[DFT (PBEsol)] Ba-doped polar orthorhombic Hf0.5Zr0.5O2 (Pca2₁) with Ba on 3.12% of cation sites and charge-compensating vacancies on 1.56% of O sites, (001) film at -3% biaxial strain, one quasi-random Zr16Hf15BaO63 cell, single domain, axis 1 the long one and 3 along the polarization as counted from fluorite (remark: not checked against measurements; functionals disagree widely): 33 component of the piezoelectric stress tensor e = -0.62 C m⁻²
[DFT (r2SCAN)] polar o-ZrO2 co-doped on the cation sublattice with In (12.5%) and Ta (12.5%), stress-free, one quasi-random Zr24In4Ta4O64 cell, single domain, axis 1 the long one and 3 along the polarization as counted from fluorite (remark: not checked against measurements): 33 component of the piezoelectric stress tensor e = -1.80 C m⁻², 31 component of the piezoelectric stress tensor e = -3.01 C m⁻², 32 component of the piezoelectric stress tensor e = -2.02 C m⁻², 15 component of the piezoelectric stress tensor e = -0.45 C m⁻², 24 component of the piezoelectric stress tensor e = 0.64 C m⁻²
[DFT (PBEsol)] wurtzite AlN with Mg and Hf substituting for 12.5% and 12.5% of all cations, respectively, and occupying entire [0001] cation columns, stress-free, Al36Mg6Hf6N48 cell, single domain (remark: not checked against measurements): 33 component of the piezoelectric stress tensor e = 2.14 C m⁻², 31 component of the piezoelectric stress tensor e = -0.75 C m⁻², 15 component of the piezoelectric stress tensor e = -0.29 C m⁻², e31,f = -1.69 C m⁻²
[DFT (PBEsol)] AlN (wurtzite, compensated vacancies, cation sites 4.17% vacant, N sites 4.17% vacant), stress-free, Al46N46 cell, single domain: 33 component of the piezoelectric stress tensor e = 1.57 C m⁻², 31 component of the piezoelectric stress tensor e = -0.57 C m⁻², 15 component of the piezoelectric stress tensor e = -0.27 C m⁻², e31,f = -1.10 C m⁻²
[DFT (PBEsol)] Yb-doped polar orthorhombic ZrO2 (Pca2₁) with Yb on 12.5% of cation sites and charge-compensating vacancies on 3.12% of O sites, stress-free, one quasi-random Zr28Yb4O62 cell, single domain, axis 1 the long one and 3 along the polarization as counted from fluorite (remark: not checked against measurements; functionals disagree widely): 33 component of the piezoelectric stress tensor e = -0.41 C m⁻²
[r2SCAN+rVV10] La-doped polar orthorhombic ZrO2 (Pca2₁) with La on 6.25% of cation sites and charge-compensating vacancies on 1.56% of O sites, (001) film at -3% biaxial strain, one quasi-random Zr30La2O63 cell, single domain, axis 1 the long one and 3 along the polarization as counted from fluorite (remark: not checked against measurements; functionals disagree widely): 33 component of the piezoelectric stress tensor e = -0.53 C m⁻²
[DFT (LDA)] Sc-doped polar orthorhombic HfO2 (Pca2₁) with Sc on 18.8% of cation sites and charge-compensating vacancies on 4.69% of O sites, stress-free, one quasi-random Hf26Sc6O61 cell, single domain, axis 1 the long one and 3 along the polarization as counted from fluorite (remark: not checked against measurements; the polar phase is strongly distorted; a more distorted form of the stress-free polar phase is lower; functionals disagree widely): 33 component of the piezoelectric stress tensor e = 1.97 C m⁻²
[DFT (LDA)] wurtzite Al0.83Sc0.17N with Y on 12.5% of the cation sites, stress-free, one quasi-random Al34Sc8Y6N48 cell, single domain (remark: not checked against measurements): 33 component of the piezoelectric stress tensor e = 2.52 C m⁻², 31 component of the piezoelectric stress tensor e = -0.80 C m⁻², 15 component of the piezoelectric stress tensor e = -0.33 C m⁻², e31,f = -2.36 C m⁻²
[DFT (LDA)] calcium-doped wurtzite ZnO (8.33% of cation sites), (0001) film at -2% biaxial strain, one quasi-random Zn44Ca4O48 cell, single domain (remark: not checked against measurements): 33 component of the piezoelectric stress tensor e = 1.14 C m⁻², 31 component of the piezoelectric stress tensor e = -0.78 C m⁻², 15 component of the piezoelectric stress tensor e = -0.59 C m⁻², e31,f = -1.38 C m⁻²
[hybrid DFT (HSE06)] polar orthorhombic (Pca21) Hf0.5Zr0.5O2 with Ga on 12.5% of the cation sites and Ta on 12.5% of the cation sites, stress-free, one quasi-random Hf12Zr12Ga4Ta4O64 cell, single domain, axis 1 the long one and 3 along the polarization as counted from fluorite (remark: not checked against measurements; the polar phase is strongly distorted; functionals disagree widely): 33 component of the piezoelectric stress tensor e = -2.99 C m⁻²
[DFT (LDA)] wurtzite AlN with Mg on 8.33% of the cation sites and Si on 8.33% of the cation sites, (0001) film at -3% biaxial strain, one quasi-random Al40Mg4Si4N48 cell, single domain (remark: not checked against measurements): 33 component of the piezoelectric stress tensor e = 1.11 C m⁻², 31 component of the piezoelectric stress tensor e = -0.82 C m⁻², 15 component of the piezoelectric stress tensor e = -0.59 C m⁻², e31,f = -1.12 C m⁻²
[DFT (PBEsol)] Sm-doped polar orthorhombic ZrO2 (Pca2₁) with Sm on 18.8% of cation sites and charge-compensating vacancies on 4.69% of O sites, stress-free, one quasi-random Zr26Sm6O61 cell, single domain, axis 1 the long one and 3 along the polarization as counted from fluorite (remark: not checked against measurements; the polar phase is strongly distorted): 33 component of the piezoelectric stress tensor e = 0.11 C m⁻², 31 component of the piezoelectric stress tensor e = 0.24 C m⁻², 32 component of the piezoelectric stress tensor e = -0.44 C m⁻², 15 component of the piezoelectric stress tensor e = 0.21 C m⁻², 24 component of the piezoelectric stress tensor e = 0.67 C m⁻²
[r2SCAN+rVV10] Ca/Ti co-substituted wurtzite GaN with cation-site fractions of 16.7% Ca and 16.7% Ti, (0001) film at +2% biaxial strain, one quasi-random Ga32Ca8Ti8N48 cell, single domain (remark: not checked against measurements): 33 component of the piezoelectric stress tensor e = 1.52 C m⁻², 31 component of the piezoelectric stress tensor e = -0.26 C m⁻², 15 component of the piezoelectric stress tensor e = -0.15 C m⁻², e31,f = -0.98 C m⁻²
[DFT (r2SCAN)] wurtzite AlN with Ca on 16.7% of the cation sites and Ti on 16.7% of the cation sites, (0001) film at -3% biaxial strain, one quasi-random Al32Ca8Ti8N48 cell, single domain (remark: not checked against measurements): 33 component of the piezoelectric stress tensor e = 0.86 C m⁻², 31 component of the piezoelectric stress tensor e = -0.73 C m⁻², 15 component of the piezoelectric stress tensor e = -0.49 C m⁻², e31,f = -1.08 C m⁻²
[DFT (LDA)] wurtzite AlN:Hf with 6.25% cation-site substitution and 2.08% of cation sites vacant for charge compensation, (0001) film at -2% biaxial strain, one quasi-random Al44Hf3N48 cell, single domain (remark: not checked against measurements): 33 component of the piezoelectric stress tensor e = 1.41 C m⁻², 31 component of the piezoelectric stress tensor e = -0.72 C m⁻², 15 component of the piezoelectric stress tensor e = -0.52 C m⁻², e31,f = -1.17 C m⁻²
[DFT (r2SCAN)] o-HfO2:Si (Pca2₁, 12.5% of cations) with the dopants filling successive neighbouring cation planes stacked along [100], stress-free, Hf28Si4O64 cell, single domain, axis 1 the long one and 3 along the polarization as counted from fluorite (remark: not checked against measurements): 33 component of the piezoelectric stress tensor e = -1.12 C m⁻², 31 component of the piezoelectric stress tensor e = -1.75 C m⁻², 32 component of the piezoelectric stress tensor e = -1.22 C m⁻², 15 component of the piezoelectric stress tensor e = -0.29 C m⁻², 24 component of the piezoelectric stress tensor e = 0.73 C m⁻²
[hybrid DFT (HSE06)] gadolinium-doped wurtzite Al0.75Sc0.25N (4.17% of cation sites), stress-free, one quasi-random Al34Sc12Gd2N48 cell, single domain (remark: not checked against measurements): 33 component of the piezoelectric stress tensor e = 2.21 C m⁻², 31 component of the piezoelectric stress tensor e = -0.70 C m⁻², 15 component of the piezoelectric stress tensor e = -0.29 C m⁻², e31,f = -1.87 C m⁻²
[r2SCAN+rVV10] wurtzite Al0.75Sc0.25N with O on 6.25% of the anion sites and compensating vacancies on 2.08% of the cation sites, (0001) film at +2% biaxial strain, one quasi-random Al35Sc12N45O3 cell, single domain (remark: not checked against measurements): 33 component of the piezoelectric stress tensor e = 2.57 C m⁻², 31 component of the piezoelectric stress tensor e = -0.57 C m⁻², 15 component of the piezoelectric stress tensor e = -0.14 C m⁻², e31,f = -2.05 C m⁻²
[DFT (LDA)] polar o-HfO2 co-doped on the cation sublattice with Y (6.25%) and Ta (6.25%), stress-free, one quasi-random Hf28Y2Ta2O64 cell, single domain, axis 1 the long one and 3 along the polarization as counted from fluorite (remark: not checked against measurements): 33 component of the piezoelectric stress tensor e = -1.50 C m⁻², 31 component of the piezoelectric stress tensor e = -1.30 C m⁻², 32 component of the piezoelectric stress tensor e = -1.35 C m⁻², 15 component of the piezoelectric stress tensor e = -0.15 C m⁻², 24 component of the piezoelectric stress tensor e = 0.74 C m⁻²
[DFT (PBEsol)] wurtzite Al0.75Sc0.25N with Gd on 8.33% of the cation sites, stress-free, one quasi-random Al32Sc12Gd4N48 cell, single domain (remark: not checked against measurements): 33 component of the piezoelectric stress tensor e = 2.45 C m⁻², 31 component of the piezoelectric stress tensor e = -0.73 C m⁻², 15 component of the piezoelectric stress tensor e = -0.32 C m⁻², e31,f = -2.23 C m⁻²
[DFT (r2SCAN)] polar orthorhombic (Pca21) ZrO2 with Gd on 3.12% of the cation sites and Nb on 3.12% of the cation sites, stress-free, one quasi-random Zr30GdNbO64 cell, single domain, axis 1 the long one and 3 along the polarization as counted from fluorite (remark: not checked against measurements): 33 component of the piezoelectric stress tensor e = -1.58 C m⁻², 31 component of the piezoelectric stress tensor e = -2.19 C m⁻², 32 component of the piezoelectric stress tensor e = -1.98 C m⁻², 15 component of the piezoelectric stress tensor e = -0.33 C m⁻², 24 component of the piezoelectric stress tensor e = 0.78 C m⁻²
[DFT (r2SCAN)] Te-alloyed polar Pca2₁ HfO2 with Te on 3.12% of cation sites, stress-free, one quasi-random Hf31TeO64 cell, single domain, axis 1 the long one and 3 along the polarization as counted from fluorite (remark: not checked against measurements): 33 component of the piezoelectric stress tensor e = -1.12 C m⁻², 31 component of the piezoelectric stress tensor e = -1.82 C m⁻², 32 component of the piezoelectric stress tensor e = -1.35 C m⁻², 15 component of the piezoelectric stress tensor e = -0.30 C m⁻², 24 component of the piezoelectric stress tensor e = 0.62 C m⁻²
[DFT (r2SCAN)] gallium-doped wurtzite Al0.75Sc0.25N (16.7% of cation sites), (0001) film at +2% biaxial strain, one quasi-random Al28Sc12Ga8N48 cell, single domain (remark: not checked against measurements): 33 component of the piezoelectric stress tensor e = 2.52 C m⁻², 31 component of the piezoelectric stress tensor e = -0.56 C m⁻², 15 component of the piezoelectric stress tensor e = -0.14 C m⁻², e31,f = -1.93 C m⁻²
[DFT (PBEsol)] lanthanum-doped wurtzite Al0.67Sc0.33N (16.7% of cation sites), (0001) film at +1% biaxial strain, one quasi-random Al24Sc16La8N48 cell, single domain (remark: not checked against measurements): 33 component of the piezoelectric stress tensor e = 2.47 C m⁻², 31 component of the piezoelectric stress tensor e = -0.67 C m⁻², 15 component of the piezoelectric stress tensor e = -0.42 C m⁻², e31,f = -2.29 C m⁻²
[hybrid DFT (HSE06)] scandium-doped wurtzite GaN (12.5% of cation sites), stress-free, one quasi-random Ga42Sc6N48 cell, single domain (remark: not checked against measurements): 33 component of the piezoelectric stress tensor e = 1.05 C m⁻², 31 component of the piezoelectric stress tensor e = -0.46 C m⁻², 15 component of the piezoelectric stress tensor e = -0.28 C m⁻², e31,f = -0.81 C m⁻²
[DFT (PBEsol)] La,Al-codoped polar orthorhombic (Pca2_1) HfO2 with La on 6.25% and Al on 6.25% of the cation sites and compensating vacancies on 3.12% of the O sites, stress-free, one quasi-random Hf28La2Al2O62 cell, single domain, axis 1 the long one and 3 along the polarization as counted from fluorite (remark: not checked against measurements; the polar phase is strongly distorted): 33 component of the piezoelectric stress tensor e = -1.49 C m⁻², 31 component of the piezoelectric stress tensor e = -1.10 C m⁻², 32 component of the piezoelectric stress tensor e = -1.68 C m⁻², 15 component of the piezoelectric stress tensor e = -0.17 C m⁻², 24 component of the piezoelectric stress tensor e = 0.72 C m⁻²
[DFT (LDA)] Er-doped polar orthorhombic HfO2 (Pca2₁) with Er on 6.25% of cation sites and charge-compensating vacancies on 1.56% of O sites, (001) film at 0% biaxial strain, one quasi-random Hf30Er2O63 cell, single domain, axis 1 the long one and 3 along the polarization as counted from fluorite (remark: not checked against measurements): 33 component of the piezoelectric stress tensor e = -1.38 C m⁻², 31 component of the piezoelectric stress tensor e = -1.02 C m⁻², 32 component of the piezoelectric stress tensor e = -1.29 C m⁻², 15 component of the piezoelectric stress tensor e = -0.11 C m⁻², 24 component of the piezoelectric stress tensor e = 0.68 C m⁻²
[DFT (r2SCAN)] polar orthorhombic (Pca21) HfO2 with Sc on 12.5% of the cation sites and compensating vacancies on 3.12% of the O sites, (001) film at -2% biaxial strain, one quasi-random Hf28Sc4O62 cell, single domain, axis 1 the long one and 3 along the polarization as counted from fluorite (remark: not checked against measurements): 33 component of the piezoelectric stress tensor e = -0.45 C m⁻², 31 component of the piezoelectric stress tensor e = -0.30 C m⁻², 32 component of the piezoelectric stress tensor e = -1.08 C m⁻², 15 component of the piezoelectric stress tensor e = 0.12 C m⁻², 24 component of the piezoelectric stress tensor e = 0.66 C m⁻²
[r2SCAN+rVV10] Ti-alloyed polar Pca2₁ Hf0.5Zr0.5O2 with Ti on 12.5% of cation sites, (001) film at +2% biaxial strain, one quasi-random Hf14Zr14Ti4O64 cell, single domain, axis 1 the long one and 3 along the polarization as counted from fluorite (remark: not checked against measurements): 33 component of the piezoelectric stress tensor e = -3.52 C m⁻², 31 component of the piezoelectric stress tensor e = -6.14 C m⁻², 32 component of the piezoelectric stress tensor e = -3.68 C m⁻², 15 component of the piezoelectric stress tensor e = -0.83 C m⁻², 24 component of the piezoelectric stress tensor e = 0.29 C m⁻²
[hybrid DFT (HSE06)] Ca/Sn co-substituted wurtzite AlN with cation-site fractions of 12.5% Ca and 12.5% Sn, stress-free, one quasi-random Al36Ca6Sn6N48 cell, single domain (remark: not checked against measurements): 33 component of the piezoelectric stress tensor e = 1.49 C m⁻², 31 component of the piezoelectric stress tensor e = -0.60 C m⁻², 15 component of the piezoelectric stress tensor e = -0.35 C m⁻², e31,f = -1.15 C m⁻²
[DFT (LDA)] magnesium-doped wurtzite ZnO (33.3% of cation sites), (0001) film at -3% biaxial strain, one quasi-random Zn32Mg16O48 cell, single domain (remark: not checked against measurements): 33 component of the piezoelectric stress tensor e = 1.05 C m⁻², 31 component of the piezoelectric stress tensor e = -0.80 C m⁻², 15 component of the piezoelectric stress tensor e = -0.65 C m⁻², e31,f = -1.27 C m⁻²
[DFT (LDA)] Zn/Zr co-substituted wurtzite AlN with cation-site fractions of 16.7% Zn and 16.7% Zr, (0001) film at -1% biaxial strain, one quasi-random Al32Zn8Zr8N48 cell, single domain (remark: not checked against measurements): 33 component of the piezoelectric stress tensor e = 2.02 C m⁻², 31 component of the piezoelectric stress tensor e = -0.80 C m⁻², 15 component of the piezoelectric stress tensor e = -0.45 C m⁻², e31,f = -1.76 C m⁻²